- wurtz-stannite AgCd2GaS4, -4.5% (001) biaxial strain, out-of-plane dimension fixed: DFT (PBEsol) effective mass of electrons 0.14 mₑ